Simulation summary

We ran rev-vdW-DF2 on the (100) surface of hafnium vanadium germanide (HfVGe) (space group P4/nmm, #129) (t_film = 3.7 Å) and found that its average DOS within approximately ±0.2 eV of the Fermi level is 1.221 states/eV per atom. When Pt incorporated on the Fe sublattice in L12 Fe3Ga (dopant: Pt, 16.7%) is calculated with WC, the average DOS within approximately ±0.4 eV of the Fermi level is 0.669 states/eV per atom, the spin polarization near the Fermi level is -48.17 %, the net magnetic moment of the simulation cell (spin only) is 12.08 Bohr magnetons and the maximum spin magnetic moment on a single atom is 2.431 Bohr magnetons. When a Cu2 Se3 Te1(010) slab (space group Cc, #9) (t_film = 5.7 Å) is calculated with HSE12 (remark: doubtful: it includes the strain energy of another functional's geometry), the E_surf is 0.15 J m-2. We ran HSE06+D3(BJ) on Sn incorporated on the Ge sublattice in Br2 Ge1 La2 (space group P-3m1, #164) (substitution level 1/7) and found that its calculated widest DOS gap near the Fermi level EF is 0.541 eV and its calculated energy gap between occupied and unoccupied states is 0.541 eV. When Au2Ag8In (space group C2/m) is calculated with SevenNet-0 (machine-learned potential) (remark: without LO-TO splitting), the maximum zone-center phonon frequency (no LO-TO splitting) is 125 cm-1. When a neutral Ru-site vacancy (site 1 of 3) in yttrium ruthenium platinum silicide (Y2Ru3PtSi4) (space group P-4m2, #115) (30-site supercell, all Δμ = 0 relative to the elemental phases) is calculated with PET-MAD-S 1.6 (machine-learned potential), the ΔEf is 2.49 eV. We ran DFT (r2SCAN) on N incorporated on the C sublattice (site 2 of 3) in titanium vanadium aluminum carbide (Ti4VAl2C3) (space group R3m, #160) (substitution level 1/12) and found that its lattice parameter a is 3.025 angstrom, its unit-cell edge length c is 47.91 angstrom, its doped-site bond distance d_avg, averaged over the 6 nearest neighbours is 2.107 angstrom and its change in average atomic volume is -0.573 %. When a (010) slab of cadmium nickel fluoride (CdNiF4) (approximately 10 Å in thickness, {110}-oriented in the parent tetragonal frame, chlorine in place of the outermost fluorine) is calculated with DFT (r2SCAN), the E_vac − E_VBM is 6.54 eV. When the Mg-Ce compound MgCe (space group Pm-3m, #221) is calculated with DFT (r2SCAN) (remark: doubtful), the spin polarization near the Fermi level is 69.39 % and the maximum spin magnetic moment on a single atom is 0.939 Bohr magnetons. In the lab, MgCe (Pm-3m) shows an ordered moment of 1.85 μB (CsCl type, for Ce, 4.2 K). We ran DFT (LDA) on the (100) surface of Ir-Al compound IrAl3 (space group P42/mnm, #136) (t_film = 16.3 Å) and found that its average DOS within approximately ±0.2 eV of the Fermi level is 0.368 states/eV per atom. We ran hybrid DFT (HSE06) on H incorporated on the O sublattice in scheelite-type SrMoO4 (dopant: H, 12.5%) and found that its calculated widest DOS gap near the Fermi level EF is 2.845 eV, its calculated energy gap between occupied and unoccupied states is 2.321 eV and its net magnetic moment of the simulation cell (spin only) is 1 Bohr magnetons. We ran DFT-PBEsol on the (110) surface of copper gallium germanide (CuGaGe) (space group F-43m, #216) (t_film = 8.2 Å) and found that its E_surf is 0.87 J m-2. We ran SevenNet-l3i5+D3(BJ) (machine-learned potential) on Sb substituting for Sn in HfSnS2Se2 (space group P-3m1) (1 in 4) and found that its substitution energy E_sub is 0.85 eV. When the (100) surface of Cs2PdI2Cl4 (space group I4/mmm) (12.1 Å film) is calculated with DFT (r2SCAN), the conduction band minimum below the vacuum level is 5.65 eV. When WNiGe (space group Pnma) is calculated with DFT (r2SCAN), the ρ is 13.01 g/cc, the average nearest-neighbor distance ⟨dNN⟩ is 2.420 angstrom, the lattice parameter a is 6.223 angstrom, the unit-cell parameter b is 3.604 angstrom, the unit-cell edge length c is 7.176 angstrom and the mean separation ⟨d⟩ between tungsten and its 16 closest neighbors is 2.911 angstrom. We ran DFT (r2SCAN) on Co substituting for Pt (next to 6 Ag and 6 Pt) in Pt7Ag2 (space group P-31m) (1 in 21) and found that its average DOS within approximately ±0.4 eV of the Fermi level is 0.923 states/eV per atom, its spin polarization near the Fermi level is -2.98 % and its maximum spin magnetic moment on a single atom is 2.383 Bohr magnetons. We ran DFT (r2SCAN) on the (001) surface of zinc zirconium germanide (Zn2ZrGe2) (space group Cmcm, #63) (t_film = 5.7 Å) and found that its E_surf is 1.40 J m-2. We ran optB88-vdW on In incorporated on the Sb sublattice in titanium vanadium antimonide (TiV5Sb2) (space group P-4m2, #115) (substitution level 1/8) and found that its average DOS within approximately ±0.4 eV of the Fermi level is 1.236 states/eV per atom. We ran hybrid DFT (HSE06) on the (010) surface of LiSrAs (space group Pnma) (11.2 Å film) and found that its average nearest-neighbor distance ⟨dNN⟩ is 2.776 angstrom, its z_max − z_min of the slab's atomic positions is 10.93 angstrom and its smallest interatomic separation is 2.582 angstrom. When the (11-20) surface of Co-Pd-Ni compound Co2PdNi (space group P-6m2, #187) (t_film = 3.8 Å) is calculated with HISS (remark: doubtful: it includes the strain energy of another functional's geometry), the E_surf is 1.27 J m-2. When a Ge2 Se1 Te1(11-20) slab (space group R3m, #160) (t_film = 6.1 Å) is calculated with DFT (r2SCAN), the conduction band minimum below the vacuum level is 4.30 eV. When S incorporated on the B sublattice in AlB2-type VB2 (substitution level 1/16) is calculated with DFT (r2SCAN), the average DOS within approximately ±0.4 eV of the Fermi level is 0.511 states/eV per atom. We ran DFT (LDA) on the Sr-Pd-Au-Ga compound Sr2Pd5AuGa2 (space group P4mm, #99) (remark: doubtful: it includes the strain energy of another functional's geometry) and found that its heat of formation is -0.60 eV atom⁻¹. When a neutral Lu-site vacancy in Lu-Pt-Sn compound LuPtSn (space group P31m, #157) (27-site supercell, all Δμ = 0 relative to the elemental phases) is calculated with DFT (r2SCAN), the ΔEf is 3.49 eV.